DFT results

rev-vdW-DF2 predicts that BH3 coadsorbed with acac on Rh(211) (acac preadsorbed at 1.7 nm⁻²) (1.78 nm² cell, acac: acetylacetonate) has a net charge of the adsorbed species by Bader analysis of -0.12 e, a ΔΦ_ads of 0.00 eV and an ω_max of the adsorbate (harmonic) of 1860 cm^-1. rev-vdW-DF2 gives N2 adsorbed on Ru(0001) precovered with 1.9 (Cp) per nm² (1.59 nm² cell) a net charge of the adsorbed species by Bader analysis of -0.35 e, a ΔΦ_ads of 0.16 eV and an ω_max of the adsorbate (harmonic) of 2047 cm^-1. rev-vdW-DF2 predicts that O2 adsorbed on Ir(211) precovered with 1.8 CH2CHCH2 per nm² (1.09 nm² cell) has a net charge of the adsorbed species by Bader analysis of -0.77 e, a ΔΦ_ads of 0.43 eV and an ω_max of the adsorbate (harmonic) of 604 cm^-1.